Simulation summary

At the rev-vdW-DF2 level, hexagonal MoZrTe₄ (P6̄m2, #187) shows a density of states within about 0.2 eV of the Fermi energy of 0.347 states/eV per atom.
According to r2SCAN meta-GGA, TiCo (P-6m2) has a density of states within about 0.2 eV of the Fermi energy of 1.289 states/eV per atom and a Fermi-surface average of v_F of 2.328 10⁵ m/s.